Calculated properties

According to r²SCAN, cubic CeSn₃ (110) in Pm-3m, cubic (terminated by half a layer of Sn over CeSn) has an outer atoms move out from slab middle (Sn) of -0.20 Å.
At the r²SCAN level, a (001) slab of LSO (Lu₂SiO₅) (terminated by Lu over O and O) shows an outer atoms move out from slab middle (Lu) of -0.47 Å.
At the r2SCAN+U level, the (110) surface of SrLaCoO4 in I4mm (ending in half a plane of O over SrLaCoO2) shows an outer atoms move out from slab middle (O) of -0.25 Å.
According to r²SCAN, rock-salt CdS (111) (terminated by half a layer of S over Cd) has an outer atoms move out from slab middle (S) of -0.07 Å.
According to r²SCAN, tetragonal ErMn₂Si₂ (101) in I4/mmm, tetragonal (terminated by half a layer of Er over Mn) has an outer atoms move out from slab middle (Er) of -0.22 Å.
According to r²SCAN, tetragonal MnCoAl₂ (110) in P4/mmm, tetragonal (terminated by half a layer of Al over MnCo) has an outer atoms move out from slab middle (Al) of -0.08 Å.
At the r2SCAN+rVV10 level, cubic ordered InAs₀.₇₅P₀.₂₅ (100) in P-43m, cubic (terminated by half a layer of As over 2 In) shows an outer atoms move out from slab middle (As) of 0.06 Å.
According to r²SCAN, B2 LaCd (100) (terminated by half a layer of Cd over La) has an outer atoms move out from slab middle (Cd) of -0.06 Å.
At the r²SCAN level, orthorhombic TlFe₂Se₂ (110) in Cmcm, orthorhombic (terminated by Se over Tl) shows an outer atoms move out from slab middle (Se) of 0.14 Å.
According to r²SCAN, orthorhombic LuNiGa₄ (112) in Cmcm, orthorhombic (terminated by Ga over Ni) has an outer atoms move out from slab middle (Ga) of -0.08 Å.
According to r²SCAN, monoclinic Ca₄IrGa (11-1) in C2/c, monoclinic (terminated by Ca over Ca and Ir) has an outer atoms move out from slab middle (Ca) of -0.52 Å.
According to r²SCAN, cubic ZrNi₄Zn (110) in F-43m, cubic (terminated by half a layer of Ni over ZrNi₂Zn) has an outer atoms move out from slab middle (Ni) of -0.20 Å.
According to r²SCAN, orthorhombic YRhSi (001) in Pnma, orthorhombic (terminated by Y over Si) has an outer atoms move out from slab middle (Y) of -0.09 Å.
At the r²SCAN level, orthorhombic SrRh₂O₄ (010) in Pmmn, orthorhombic (terminated by half a layer of Sr over 2 O) shows an outer atoms move out from slab middle (Sr) of -0.34 Å.
At the r²SCAN level, C14 ScRu₂ (10-11) (terminated by half a layer of Ru over ScRu) shows an outer atoms move out from slab middle (Ru) of -0.25 Å.
According to r²SCAN, the (100) surface of Zr8Pd3Zn in P4/mmm (ending in half a plane of Zr4Pd2 over Zr4PdZn) has an outer atoms move out from slab middle (Zr) of -0.24 Å and an outer atoms move out from slab middle (Pd) of -0.22 Å.
At the r²SCAN level, monoclinic BaCaAg (100) in P2₁/c, monoclinic (terminated by Ca over Ag) shows an outer atoms move out from slab middle (Ca) of -0.09 Å.
At the r2SCAN+U level, the (100) surface of CaCrP2O7 in P-1 (ending in O over O, O and Ca) shows an outer atoms move out from slab middle (O) of -0.10 Å.
According to r²SCAN, orthorhombic BaZn₂O₃ (011) in Immm, orthorhombic (terminated by half a layer of Ba over O) has an outer atoms move out from slab middle (Ba) of -0.30 Å.
At the r2SCAN+U+rVV10 level, the (0001) surface of Ni2Ge(BO3)2 in R-3 (ending in half a plane of Ge over BO3) shows an outer atoms move out from slab middle (Ge) of -0.38 Å.
At the r2SCAN+U+rVV10 level, tetragonal Rb₂MnCl₄ (101) in I4/mmm, tetragonal (terminated by half a layer of Cl over Rb) shows an outer atoms move out from slab middle (Cl) of 0.06 Å.
According to r²SCAN, hexagonal Sr₃GaN₃ (10-10) in P6₃/m, hexagonal (terminated by Sr over N and Sr) has an outer atoms move out from slab middle (Sr) of -0.05 Å.
At the r²SCAN level, tetragonal Co₂Si₃ (001) in P-4c2, tetragonal (terminated by half a layer of CoSi₂ over Co) shows an outer atoms move out from slab middle (Si) of 0.01 Å and an outer atoms move out from slab middle (Co) of -0.53 Å.
At the r²SCAN level, the (110) surface of Ag in Fm-3m (ending in Ag over Ag) shows an outer atoms move out from slab middle (Ag) of -0.10 Å.